Simulation summary

With r2SCAN, we obtain for Pt$_5$Pd$_2$Mg in I4/mmm an elastic stiffness constant C$_{11}$ of 290 GPa, an elastic stiffness constant C$_{12}$ of 193 GPa, an elastic stiffness constant C$_{13}$ of 172 GPa, an elastic stiffness constant C$_{33}$ of 292 GPa, an elastic stiffness constant C$_{44}$ of 90.9 GPa and an elastic stiffness constant C$_{66}$ of 114 GPa.
Calculations on Ca3Mg3In2 in P-62m with r2SCAN yield an interband contribution to ε$_2$ at 0.5 eV of 50, an interband contribution to ε$_2$ at 0.75 eV of 48, an interband contribution to ε$_2$ at 1 eV of 33, an interband contribution to ε$_2$ at 1.25 eV of 39, an interband contribution to ε$_2$ at 1.5 eV of 23 and an interband contribution to ε$_2$ at 2 eV of 8.5.
Calculations on BiInTi$_6$ in Amm2 with r2SCAN yield a total magnetic moment per atom of 0.00 μ_B/atom.
With r2SCAN, we obtain for MgPd4Au3 in I4/mmm a mean Bader basin volume V$_{Bader}$ of Mg of 5.4 Å^3, a mean Bader basin volume V$_{Bader}$ of Pd of 16.8 Å^3 and a mean Bader basin volume V$_{Bader}$ of Au of 18.4 Å^3.
With r2SCAN, we obtain for Ru$_5$Zr$_2$MgB$_2$ in P4/mbm a mean imaginary part of the interband dielectric function from 800 to 2500 nm of 42.
Calculations on In$_2$Au$_{13}$ in P$\bar{1}$ with r2SCAN yield a formation energy from the elements of -0.04 eV per atom.
With r2SCAN+rVV10, we obtain for SnBaNa$_2$Te$_4$ in I$\bar{4}$2m a NN Sn–Te separation of 2.77 Å, a NN Na–Te separation of 3.24 Å and a NN Ba–Te separation of 3.55 Å.
With r2SCAN, we obtain for Sn$_2$Ga$_3$In$_4$ in C2/c a density of states at the Fermi level with spin-orbit coupling of 0.39 per eV per atom.
Calculations on Sb3SBr7 in Cm with r2SCAN+rVV10 yield a band center ε_4p − E$_{VBM}$ of occupied Br states of -2.12 eV.
Calculations on Ni$_3$MgCa$_4$Si$_8$O$_{24}$ in C2 with r2SCAN+U yield a mean Bader basin volume V$_{Bader}$ of Ca of 11.6 Å^3, a mean Bader basin volume V$_{Bader}$ of Mg of 4.5 Å^3, a mean Bader basin volume V$_{Bader}$ of Ni of 8.7 Å^3, a mean Bader basin volume V$_{Bader}$ of Si of 2.8 Å^3 and a mean Bader basin volume V$_{Bader}$ of O of 14.1 Å^3.
Calculations on Y3In3Al2 in Cmcm with r2SCAN yield a mean Bader basin volume V$_{Bader}$ of Y of 18.3 Å^3, a mean Bader basin volume V$_{Bader}$ of In of 32.6 Å^3 and a mean Bader basin volume V$_{Bader}$ of Al of 21.6 Å^3.
With r2SCAN, we obtain for Ba7In13 in P-3m1 a bulk elastic modulus of 35 GPa.